{"formula": "Bi2STeI2", "case": "neutral bismuth vacancy defect (Vac_Bi) (next to 3 I, 2 S and 1 Te) in a sheet, 36-atom host supercell", "xc": "GGA-PBEsol", "remark": "doubtful", "electron affinity (EA) [eV]": 5.14}
{"formula": "La8AsP3Se4", "sg": "C2", "xc": "optPBE-vdW", "computed band-gap energy [eV]": 0.00}
{"formula": "stibnite Sb2S3", "case": "sodium atom occupying an antimony lattice site (Na_Sb) (3-fold site), 1-in-16 replacement", "xc": "r2SCAN+rVV10+SOC", "remark": "doubtful: it includes the strain energy of another functional's geometry", "ΔE_sub [eV]": -0.03}
{"formula": "YRhBC", "sg": "P4/nmm", "case": "neutral C-on-B antisite, 32-atom cell", "xc": "GGA-PBEsol", "electronic density of states near the Fermi level (within about 0.4 eV) [states/eV per atom]": 0.415}